Simulation summary

With HSEsol, we obtain for VPdAu (110) [I4mm] (5.8 Å film) an electron work function of 4.78 eV.